formula, system, functional, remark, initial-state O 1s binding-energy shift (relative to its element's mean in the defect-free film) [eV], initial-state O 1s binding-energy shift (relative to the same atom without the defect) [eV]
low-density amorphous structure of InGaZnO4 at 5.24 grams per cubic centimetre, "O atom (bonded to 2 In and 2 Zn; 3.57 Å from the defect) at an O vacancy holding one H (charge -1; as H on metal; the missing O was bonded to 2 In, 1 Ga and 1 Zn; nearest metals Zn at 1.8 Å, Ga at 1.9 Å, In at 2.0 Å, In at 2.6 Å and In at 3.8 Å)", DFT (r2SCAN), "not checked against measurements; a learned potential made the glass; it may ionize in a larger cell; metals trap two of the electrons, and in HSE06 such forms are almost never as stable as charge +1; without the cell's charged background, about 0.2 eV higher per unit of positive charge; with the core hole its sign may differ", -0.16, -0.06